Calculations on LiF (space group Fm-3m) (tensile loading in the [111] direction, uniaxial stress state) with DFT (r2SCAN) yield a Li-F bond length (most elongated bond of this type) under a tensile strain of 0% of 1.995 Å, a Li-F bond length (most elongated bond of this type) under a tensile strain of 1% of 1.999 Å, a Li-F bond length (most elongated bond of this type) under a tensile strain of 2.5% of 2.006 Å, a Li-F bond length (most elongated bond of this type) under a tensile strain of 5% of 2.020 Å, a Li-F bond length (most elongated bond of this type) under a tensile strain of 7.5% of 2.034 Å and a Li-F bond length (most elongated bond of this type) under a tensile strain of 10% of 2.050 Å.